{"compound": "a shorted capacitor of polar (Pca21) HfO2 (001) between Rh(110) electrodes", "system": "8 cation planes thick, fcc Rh strained to fit the film, abrupt single-domain model, polarization counted from cubic fluorite, polarized from bottom to top, with one O moved from the film's outermost layer into the electrode at the top interface, one per 79 Å², neutral cell", "method": "r2SCAN+rVV10", "remark": "this method missed its lab check; includes a slide or shear of the stack", "energy to move that O into the electrode [eV]": 4.02}
{"compound": "shorted metal-ferroelectric-metal structure of Pca2_1 Hf0.5Zr0.5O2(001) with Cr(110) as top and bottom electrodes", "system": "8 cation planes thick, ordered alloy, bcc Cr strained to fit the film, abrupt single-domain model, polarization counted from cubic fluorite, polarized from bottom to top, with one O moved from the film's outermost layer into the electrode at the bottom interface, one per 79 Å², neutral cell", "method": "LDA on r2SCAN+rVV10 geometries", "remark": "the same calculation in r2SCAN+rVV10 missed its lab check; the electrode is strained by up to 5.4%", "energy to move that O into the electrode [eV]": 2.63}